HfFeRhTl (F-43m) / r2SCAN / incompressibility 184 GPa